DFT results

m-hafnium oxide, barium-copper pair (Ba$_\text{Hf}$–Cu$_\text{i}$), in the q = -1 charge state | r²SCAN (remark: such values missed their lab check) | initial-state O 1s binding-energy shift from the perfect crystal (one atom 5.7 Å from the defect's centre): -0.50 eV